Computed values

At the r2SCAN + SOC level, tetragonal CuNi14W (space group P4/mmm) shows a magnetic anisotropy constant of -0.88 MJ/m³ and a magnetic anisotropy energy of -0.079 meV per magnetic atom. According to r2SCAN + SOC, orthorhombic Rh3V2Si (space group Cmmm) has a magnetic anisotropy constant of 0.041 MJ/m³ and a magnetic anisotropy energy of 0.014 meV per magnetic atom. At the r2SCAN + SOC level, orthorhombic MnAsS (space group Pmn21) shows a magnetic anisotropy constant of 0.0079 MJ/m³ and a magnetic anisotropy energy of 0.0028 meV per magnetic atom. At the r2SCAN + SOC level, tetragonal Co4MnHf5 (space group P4/mmm) shows a magnetic anisotropy constant of 1.43 MJ/m³, a magnetic anisotropy energy of 0.35 meV per magnetic atom, a magnetic anisotropy field of 15 T, a magnetic hardness parameter of 5.51 and a bound on the energy product of 12 kJ/m³. At the r2SCAN + SOC level, tetragonal SnTl2MnPo4 (space group I-42m) shows a magnetic anisotropy constant of 0.60 MJ/m³ and a magnetic anisotropy energy of 1.0 meV per magnetic atom. According to r2SCAN + SOC, CaBe2Ge2-type Co2ThP2 has a magnetic anisotropy constant of -0.51 MJ/m³ and a magnetic anisotropy energy of -0.23 meV per magnetic atom. According to r2SCAN + SOC, orthorhombic Fe2ZrGeC (space group Cmcm) has a magnetic anisotropy constant of 0.36 MJ/m³ and a magnetic anisotropy energy of 0.074 meV per magnetic atom. According to r2SCAN + SOC, orthorhombic Fe10Mo2Y (space group Immm) has a magnetic anisotropy constant of 0.014 MJ/m³ and a magnetic anisotropy energy of 0.0015 meV per magnetic atom. At the r2SCAN + SOC level, tetragonal Fe2V3 (space group P4/mmm) shows a magnetic anisotropy constant of 0.088 MJ/m³, a magnetic anisotropy energy of 0.0070 meV per magnetic atom, a magnetic anisotropy field of 0.90 T, a magnetic hardness parameter of 1.36 and a bound on the energy product of 12 kJ/m³. According to r2SCAN + SOC, monoclinic TaFe2S3 (space group P21/m) has a magnetic anisotropy constant of 0.46 MJ/m³, a magnetic anisotropy energy of 0.16 meV per magnetic atom, a magnetic anisotropy field of 2.2 T, a magnetic hardness parameter of 1.43 and a bound on the energy product of 56 kJ/m³. At the r2SCAN + SOC level, orthorhombic Zn8Co3Sc3 (space group Immm) shows a magnetic anisotropy constant of 0.28 MJ/m³, a magnetic anisotropy energy of 0.13 meV per magnetic atom, a magnetic anisotropy field of 3.0 T, a magnetic hardness parameter of 2.48 and a bound on the energy product of 12 kJ/m³. At the r2SCAN + SOC level, tetragonal NiCo2 (space group I41/amd) shows a magnetic anisotropy constant of -0.36 MJ/m³ and a magnetic anisotropy energy of -0.024 meV per magnetic atom. According to r2SCAN + SOC, Ti12AgIn3 (space group P4/mmm) has a magnetic anisotropy constant of -0.13 MJ/m³, a magnetic anisotropy energy of -0.020 meV per magnetic atom and a spin magnetisation of 0.69 T. At the r2SCAN + SOC level, V3Fe5 (space group Cmmm) shows a magnetic anisotropy constant of 0.0034 MJ/m³ and a magnetic anisotropy energy of 0.0003 meV per magnetic atom. At the r2SCAN + SOC level, orthorhombic Ga3ZnMn4 (space group Pmmm) shows a magnetic anisotropy constant of 0.0017 MJ/m³ and a magnetic anisotropy energy of 0.0003 meV per magnetic atom. According to r2SCAN + SOC, cubic GaPdCoTi (space group F-43m) has a magnetic anisotropy constant of -0.028 MJ/m³ and a magnetic anisotropy energy of -0.0097 meV per magnetic atom.